Simulation summary

| Crystal | Functional | Remark | Thermochemical onset at 0 K [eV] |
|---|---|---|---|
| reaction RhCl(PF3)2(g) + e⁻ → Rh(PF3)2⁺(g) + Cl⁻(g) + e⁻ | ωB97M-V//ωB97X-D3(BJ) | not checked against measurements | 7.56 |